Simulation summary

r2SCAN predicts that YMn₆Ge₆ (space group P6/mmm) has a bulk modulus of 133 GPa.
r²SCAN+rVV10 predicts that ScI₃ (scandium(III) iodide) (space group R-3) has a bulk modulus of 14 GPa.